compound, space group, case, method, remark, result
TiNi4Cu3, I4/mmm, -, r2SCAN, -, density of electronic states g(E) within roughly 0.2 eV on either side of the Fermi level 0.616 states/eV per atom
MgRh2Pt, P4/mmm, "Pd substituting for Rh, 1 in 16", PBEsol, -, density of electronic states g(E) within roughly 0.4 eV on either side of the Fermi level 0.858 states/eV per atom
TiCu3S4, P-43m, "Cl dopant on a S site, 1 in 16", HSE06, -, density of electronic states g(E) within roughly 0.4 eV on either side of the Fermi level 0.493 states/eV per atom
FeCu8, I4/mmm, "(100) surface, 7.6 Å film", EV93, not the ground state, density of electronic states g(E) within roughly 0.2 eV on either side of the Fermi level 0.701 states/eV per atom; largest local magnetic moment (spin contribution) 2.876 μ_B
MnP-type PdSi, Pnma, "(110) surface, 5.8 Å film", rev-vdW-DF2, doubtful: it includes the strain energy of another functional's geometry, γ_surf 1.71 J m⁻²
SnGeSi4N8, I-4, "neutral Si self-interstitial, 56-atom cell, from the pure elements", r2SCAN-L, doubtful: it includes the strain energy of another functional's geometry, energy of formation 5.87 eV
Y2Cu7Al, P-4m2, "Ag dopant on a Cu site (site 2 of 5), 1 in 28", r2SCAN, -, ΔE_sub 0.15 eV
Ga3NPSb, Cm, "(010) face, 7.5 Å film", r2SCAN+SOC, -, CBM depth below vacuum 3.68 eV
Cr4InAlC2, P-6m2, -, MACE-MPA-0 (machine-learned potential), -, formation energy -0.08 eV/atom
Sr2Au4Ga3Al, C222, "In dopant on an Au site (site 3 of 3), 1 in 12", r2SCAN+SOC, -, density of electronic states g(E) within roughly 0.4 eV on either side of the Fermi level 0.394 states/eV per atom
HfZrCN, I-4m2, "(100) face, 11.5 Å film", r2SCAN, -, γ_surf 1.65 J m⁻²
CdZn4Se4Te, Imm2, "(010) face, 8.2 Å film", LDA, -, CBM depth below vacuum 4.11 eV